With HSE06, we obtain for the point defect Ca_Hf in monoclinic HfO₂ [P2₁/c] (net magnetization 1 μB (q = -1), 0 μB (q = -2)) (remark: one charge is never the lowest (negative U); such barriers missed their lab check, and real ones can be far lower) a classical activation energy for electron capture at charge -1, from the CC diagram of 2.48 eV.